First-principles data

According to HSE06 on r2SCAN geometries, an In atom (bonded to 5 O; to 6 O without the defect; 2.46 Å from the defect) at an O vacancy holding one H (charge -1; as H on metal; the missing O was bonded to 2 In and 2 Zn; nearest metals In at 2.0 Å, Zn at 2.0 Å, In at 2.5 Å, Zn at 2.8 Å and Ga at 3.6 Å) in amorphous InGaZnO4 (remark: such values missed their lab check, which had only other elements; a learned potential made the glass; it may ionize in a larger cell; metals trap two of the electrons, and in HSE06 such forms are almost never as stable as charge +1; the sign means little, as η is near 1) has a quadrupole coupling constant C_Q of ¹¹⁵In of 257 MHz. According to LAK + Landauer transport, the Σ67 (972)[-111] symmetric tilt grain boundary in fcc Cu (remark: the same calculation in r2SCAN missed its lab check) has a specific resistance of 0.134 fΩ m², a R̄ of 13.4 % and a Landauer conductance divided by cross-sectional area of 1.003 ×10¹⁵ S/m². According to r2SCAN-D4//ωB97X-D3(BJ), the gas-phase dissociative electron attachment e⁻ + SnH2Ph → SnHPh⁻ + H (remark: not checked against measurements) has a thermochemical threshold at 0 K of 0.63 eV. At the DLPNO-CCSD(T)/CBS//B3LYP-D4 plus ωB97M-V/SMD solvation level, the reaction HF + GeHF(SiH3)2 → GeF2(SiH3)2 + H2 in aqueous solution (non-ionized species at 1 mol·L⁻¹ in pure water, solvent not modeled explicitly) (remark: checked against only a few measurements; the continuum hydrates HF too weakly) shows a Gibbs free energy of reaction at 25 °C of -35.6 kJ mol⁻¹. At the rev-vdW-DF2 on r2SCAN+rVV10 geometries level, isolated Ti atom on a suspended pristine 1T-PtSe2 monolayer (remark: the same calculation in r2SCAN+rVV10 missed its lab check; may not be converged) shows a ΔETS for atom permeation, referenced to the gas-phase atom of -4.43 eV. At the RPBE on rescaled r2SCAN geometries level, interstitial H in Nb2N [P-31m] (most stable site, H taken from H2 gas) (remark: not checked against measurements) shows a dissolution energy neglecting zero-point vibrations of 0.10 eV and an E_sol incl. r2SCAN ZPE of 0.11 eV. At the HSE06 on r2SCAN geometries level, an In atom (bonded to 6 O; 3.89 Å from the defect) at an O vacancy holding one H (charge +1; as H on metal; the missing O was bonded to 2 In, 1 Ga and 1 Zn; nearest metals In at 2.0 Å, In at 2.2 Å, Zn at 2.5 Å, Ga at 2.8 Å and Zn at 3.6 Å) in a-In–Ga–Zn–O with cation ratio In:Ga:Zn = 5:1:3 (remark: such values missed their lab check, which had only other elements; a learned potential made the glass; the structure isn't a minimum in HSE06) shows a quadrupole coupling constant C_Q of ¹¹⁵In of 106 MHz. At the HSE06 ΔSCF on r2SCAN+rVV10 geometries level, a C atom (in C2H4O; bonded to H, O and C, and to O of the surface) of reacted MeCHO (inserted into a surface Si-O bond) on amorphous SiO2 surface at a coverage of 4.1 F atoms per nm² (surface coverage 0.69 nm⁻²) (remark: its lab check passed, but had no case like this; one small patch, and a learned potential made the glass; the surface is metastable, as it has a lower form; other products may be lower) shows a C 1s core-electron binding energy (CEBE) from the adsorbate-free substrate's vacuum level on a scale anchored to one measured line of 294.57 eV.